We ran r²SCAN on an AgCu2SbTe4(001) slab (I-42m, No. 121) (slab: large) and found that its r²SCAN adsorption energy of H is 0.33 eV, its r²SCAN adsorption energy of Cl is -0.09 eV and its E_ads(H) − E_ads(Cl) (r2SCAN) is 0.42 eV.

When Hf2Pt3 (I4/mmm, No. 139) is calculated with r2SCAN+rVV10, the magnetization M is 0.00 Bohr magnetons per atom.

When B2 IrAl (Pm-3m, No. 221) is calculated with PBEsol, the magnetization M is 0.00 Bohr magnetons per atom.

We ran r²SCAN on a BaPdHf7O16(001) slab (P1, No. 1) and found that its specific surface energy is 1.13 J m-2.

We ran r²SCAN on the (131) surface of HfZrCuSi4 (Cmcm) and found that its specific surface energy is 1.82 J m-2.

We ran r2SCAN+U on a Magnéli phase tetravanadium heptoxide(120) slab and found that its energy of adsorption of H2O at a metal or metalloid ion site is -1.59 eV, its energy of adsorption of NH3 at a metal or metalloid ion site is -1.69 eV and its E_ads(H2O) − E_ads(NH3) on a metal or metalloid ion is 0.11 eV.

When Ba2AlGe2 (Immm, No. 71) is calculated with r²SCAN, the ρ is 4.93 g cm⁻³, the formation energy ΔEcp relative to the most competing phases is 91 meV/atom, the atomization energy per atom is 3.63 eV/atom and the density of states at the Fermi level is 0.52 per eV per atom.

When a neutral Ti vacancy in Gd2TiO5 (Pnma) (Ti-rich) is calculated with r2SCAN+U, the E_f is 13.62 eV.

We ran the study of doping limits (r2SCAN, against HSE06's band edges) on InGa7N8 (Cm) and found that its upper limit of the Fermi level under n-type doping, measured down from the CBM is -1.16 eV and its lowest Fermi level attainable by p-type doping, referenced to the VBM is -0.01 eV.

We ran r²SCAN on a neutral vacancy on the Ga sublattice in Ti2GaC MAX phase and found that its vacancy-induced change in total magnetic moment is 0.00 μB.

We ran r2SCAN+rVV10 on a MgCuIn(110) slab (F-43m, No. 216) and found that its specific surface energy is 1.08 J m-2.

When CuMnVO4 (Cmcm, No. 63) is calculated with r2SCAN+U+rVV10, the formation energy is -1.91 eV/atom.